SevenNet-0 (machine-learned potential) gives Sn2PbHgSeTe3 (Amm2) a V/N of 32.3 Å^3/atom.

GGA-PBEsol predicts that the (112̄0) AsP surface (#160) (21.8 Å thick film) has a VBM depth below vacuum of 4.79 eV.

PET-OMAD-S (machine-learned potential) gives Ge3Si3N8 (Pm) a ΔE_f of -0.71 eV/atom.

r²SCAN gives CGeSiSn (#186) a DOS near E_F (about ±0.4 eV) of 0.051 states/eV per atom.

GGA-PBEsol predicts that the (101̄0) STe₂Zr₃ surface (#155) (5.5 Å thick film) (remark: doubtful: it includes the strain energy of another functional's geometry) has a surface energy of 1.08 J/m2.

GGA-PBE predicts that the (001) α-manganese(II) sulfide surface (#225) (15.3 Å thick film) (remark: not the ground state) has a mean NN distance of 2.525 angstrom, a film thickness (nucleus to nucleus) of 12.95 angstrom and a shortest interatomic contact of 2.491 angstrom.

SevenNet-l3i5 (machine-learned potential) predicts that the (010) BiGaNi₂ surface (#26) (6.0 Å thick film) has a surface energy of 0.41 J/m2.

rSCAN gives a neutral interstitial lithium atom (Liᵢ) in silicon (calculated in a cell of 54 atoms) a computed largest E_g near the Fermi energy of 0.767 eV and a computed energy of the lowest unoccupied state relative to the highest occupied state of 0.000 eV. When undoped Si (Fd-3m) is measured, the band gap is 1.1 eV (bulk).

GGA-PBEsol gives C15 CaPd₂ (#227) a DOS near E_F (about ±0.4 eV) of 0.504 states/eV per atom.

GGA-PBEsol predicts that hcp nickel (#194) (remark: doubtful) has an average v_F of 2.025 10⁵ m/s.

PW91 predicts that a neutral missing gold atom (v_{Au}) (site 3 of 3) in Au₅CuSn₆ (#164) (calculated in a cell of 36 atoms) (remark: doubtful) has a DOS near E_F (about ±0.4 eV) of 0.349 states/eV per atom.

HSE06@PBE gives the (010) K₂PtS₂ surface (#71) (10.3 Å thick film) a VBM depth below vacuum of 4.79 eV.